{"formula": "HfVP", "sg": "P-62m", "xc": "r2SCAN", "shear elastic modulus [GPa]": 121, "tensile modulus [GPa]": 297}
{"formula": "L21 Ru2VGa", "xc": "r2SCAN", "shear elastic modulus [GPa]": 131, "tensile modulus [GPa]": 337}